## Ga₂AlN₃ (P3m1), +2.4% equibiaxial strain in (101̄0), other strain components zero
PBE results
mean distance to the closest neighbouring atom: 1.962 Å
shortest bond length from Ga to its first coordination sphere: 1.975 Å
first-shell Ga bond distance (max.): 2.027 Å

## BaSnS₂ (P2₁/c), +3% equibiaxial strain in (010), other strain components zero
LDA results
mean distance to the closest neighbouring atom: 2.680 Å
shortest bond length from S to its first coordination sphere: 2.530 Å
first-shell S bond distance (max.): 2.617 Å

## TiMo₃S₈ (P6̄m2), -3% equibiaxial strain in (0001), other strain components zero
r2SCAN+D3(BJ) results
mean distance to the closest neighbouring atom: 2.382 Å
shortest bond length from Mo to its first coordination sphere: 2.385 Å
first-shell Mo bond distance (max.): 2.386 Å

## CdZn₄S₅ (R3m), +1.5% shear deformation between [0001] and [11̄00]
PBEsol results
mean distance to the closest neighbouring atom: 2.336 Å
shortest bond length from Cd to its first coordination sphere: 2.467 Å
first-shell Cd bond distance (max.): 2.506 Å

## GaAlAsBi (I2₁2₁2₁), +2% equibiaxial strain in (001), other strain components zero
r2SCAN results
mean distance to the closest neighbouring atom: 2.575 Å
shortest bond length from Al to its first coordination sphere: 2.508 Å
first-shell Al bond distance (max.): 2.765 Å

## Lu₃GaN₄ (Pm3̄m), with the lattice vectors of Y₃GaN₄
PBEsol results
mean distance to the closest neighbouring atom: 2.380 Å
Lu-site bond length averaged over the 6 nearest neighbours: 2.380 Å

## BiGaSe2Te, sheet
PBE results
mean distance to the closest neighbouring atom: 2.787 Å
height difference Δz between the highest and lowest atoms: 6.958 Å
lattice constant a: 4.044 Å
Ga-site bond length averaged over the 6 nearest neighbours: 2.809 Å

## GeSnSe4, sheet, +1.6% biaxial strain in its plane
LDA results
mean distance to the closest neighbouring atom: 2.584 Å
height difference Δz between the highest and lowest atoms: 3.063 Å
shortest bond length from Sn to its first coordination sphere: 2.679 Å
first-shell Sn bond distance (max.): 2.691 Å

## PbTiO₃ (Amm2), +2% equibiaxial strain in (001), other strain components zero
PBE results
mean distance to the closest neighbouring atom: 1.983 Å
shortest bond length from Ti to its first coordination sphere: 1.828 Å
first-shell Ti bond distance (max.): 2.023 Å

## As₂Sb₂S₃Te₃, 2D form
PBEsol results
mean distance to the closest neighbouring atom: 2.665 Å
height difference Δz between the highest and lowest atoms: 7.188 Å
lattice constant a: 3.915 Å
unit cell dimension b: 6.778 Å
As-site bond length averaged over the 6 nearest neighbours: 2.745 Å

## InGaO₃ (R3̄), +2.4% equibiaxial strain in (0001), other strain components zero
PBEsol results
mean distance to the closest neighbouring atom: 2.026 Å
shortest bond length from Ga to its first coordination sphere: 1.996 Å
first-shell Ga bond distance (max.): 2.106 Å

## Bi₇AsTe₄ (P3m1), with the lattice vectors of Bi₇AsSe₄
PBE+D3(BJ) results
mean distance to the closest neighbouring atom: 3.011 Å
first-shell ⟨d⟩ at the Te site: 3.106 Å

## NaGaSSe, sheet
PBEsol results
mean distance to the closest neighbouring atom: 2.570 Å
height difference Δz between the highest and lowest atoms: 5.845 Å
lattice constant a: 3.742 Å
Na-site bond length averaged over the 4 nearest neighbours: 2.774 Å

## Cd₂SSe (P3m1), with the lattice vectors of Hg₂SSe
PBEsol results
mean distance to the closest neighbouring atom: 2.579 Å
Cd-site bond length averaged over the 4 nearest neighbours: 2.607 Å

## orthorhombic Ca₂Sn, +1.5% shear deformation between [010] and [100]
PBE results
mean distance to the closest neighbouring atom: 3.219 Å
shortest bond length from Sn to its first coordination sphere: 3.154 Å
first-shell Sn bond distance (max.): 3.718 Å

## VS₂, 2D form, under an in-plane biaxial strain of -1.2%
PBEsol results
mean distance to the closest neighbouring atom: 2.324 Å
height difference Δz between the highest and lowest atoms: 2.979 Å
shortest bond length from V to its first coordination sphere: 2.324 Å
first-shell V bond distance (max.): 2.324 Å